First-principles data

Task: estimate the transition-state theory on r2SCAN+rVV10 result for the reaction N-H* + HfCp(OMe)3 → N-Hf(C5H5)(OMe)2* + MeOH (HfCp(OMe)3 = (cyclopentadienyl)trimethoxohafnium) at a full inhibitor layer of acetic acid (bound by AcOH + NH2* → C2H3O2* + NH3; 4.3 per nm²) on amorphous Si3N4 with surface densities of 4.3 NH2 and 4.3 NH per nm² (supercell area 1.16 nm², p_gas = 10 Pa) (remark: not checked against measurements; its edge-sharing tetrahedra may be unusually reactive; one patch of a glass that a learned potential made; the slab has a lower form; with estimated vibrations).
Answer: Arrhenius activation energy of the reaction from the adsorbed state at 250 °C 1.39 eV, log₁₀ of the Arrhenius prefactor for the surface reaction starting from the adsorbed state, in s⁻¹, at 250 °C 13.1, log10 of the forward rate constant from the adsorbed state (s⁻¹) at 250 °C -0.3, log10 of the backward rate constant (s⁻¹) at 250 °C 9.9 and log10 of the reaction probability per surface collision at 250 °C -16.8